| compound | symmetry | system | theory | calculated Eg [eV] |
|---|---|---|---|---|
| HfCoNiSi2 | I-4m2 | +3% uniaxial strain along [001] | DFT (PBEsol) | 0.00 |